Calculated properties

| Compound | Space group | Theory | Remark | Minimum optical phonon frequency ω_min at the Γ point (imaginary modes negative) [cm-1] |
|---|---|---|---|---|
| trigonal Cu2Ni7 | P-31m | DFT (PBEsol) | - | 122.4 |
| tetragonal CoRh4V4 | I4/mmm | MACE-MPA-0 (machine-learned potential) | - | 89.61 |
| tetragonal AlMnSi | I4mm | rVV10 | - | 297.9 |
| orthorhombic Al6Cu5Ni | Cmmm | EAM (force field) | doubtful: it relaxed to a cell whose proportions differ from the given one's by over 8% | -59.30 |